Computed values

1. orthorhombic Hf$_3$Nb$_6$Se in Cmcm: DFT (r2SCAN) formation energy from the elements -0.20 eV atom⁻¹
2. trigonal K$_3$Bi$_4$As$_3$ in P$\bar{3}$: DFT (PBE) formation energy from the elements -0.22 eV atom⁻¹
3. monoclinic Li$_2$FeGaO$_4$ in Pc: r2SCAN+U formation energy from the elements -2.09 eV atom⁻¹
4. Ta5PtB4 in Pmmn: DFT (PBE) formation energy from the elements -0.76 eV atom⁻¹